Calculated properties

compound & case & functional & remark & ΔE_sub [eV] \\
\hline
bixbyite In2O3 & Ca(In) defect (site 1 of 2), substituted fraction x = 1/16 & DFT (PBEsol) & - & -0.92 \\
CuAl2O4 spinel & Re(Al) defect, substituted fraction x = 1/8 & DFT (r2SCAN) & doubtful & 4.31 \\